Computed values

According to DFT (r2SCAN), P substituting for O in aluminium niobate (AlNbO₄) in F4̄3m (1 in 16) has a unit cell dimension a of 8.144 Å, an average bond length at the dopant site (2 nearest neighbors) of 2.407 Å and a relative change in mean atomic volume of -4.639 %.
According to DFT (PBEsol), the (0001) surface of hcp Hf in P63/mmc (7.5 Å film) has a work function Φ of 4.36 eV. In the lab, Hf (P63/mmc) shows a work function of 3.9 eV (commercially pure, 0.2-3% Zr).
According to DFT (r2SCAN), Au substituting for Ti in α2-trititanium aluminide (1 in 18) has a substitutional energy of -0.10 eV.
According to DFT (r2SCAN), an In₂AgCa₃(110) slab in P4/mmm (5.2 Å film) has a surface energy of 0.64 J m⁻².
At the hybrid DFT (HSE06) level, neutral antisite In on the Ru sublattice in In₂RuY₆ in P6̄2m (54-atom cell, from the pure elements) (remark: doubtful: it includes the strain energy of another functional's geometry) shows an E_f of 0.34 eV.
According to DFT (PBEsol), a NbVO₄(100) slab in P4̄2₁m (4.7 Å film) has a surface energy of 1.10 J m⁻².
At the DFT (PBEsol) level, ordered InSn₀.₅Si₀.₅O₃ in P31m shows an E_form of -1.76 eV atom⁻¹.
According to DFT (PBEsol), Ca substituting for K in tetragonal potassium niobium oxide (25% Ca) (remark: doubtful) has a total spin moment per cell of 0.247 Bohr magnetons and a maximum site-projected spin moment of 0.035 Bohr magnetons.
At the hybrid DFT (HSE06) level, a ZrSc₅P₆(010) slab in C2/m (16.7 Å film) shows a computed bandgap of 0.00 eV.
At the DFT (LDA) level, Se substituting for Te (4-fold site) in Sn₃MoS₄Te₄ in Cm (1 in 8) shows a substitutional energy of -0.38 eV.
According to OFR2, Sn₅Cu₆Au in P6̄m2 has an average DOS within approximately ±0.4 eV of the Fermi level of 0.375 states/eV per atom.
According to PET-MAD-S 1.6 (machine-learned potential), a GaAg₂Sr₂(100) slab in C2/c (10.0 Å film) has a surface energy of 0.62 J m⁻².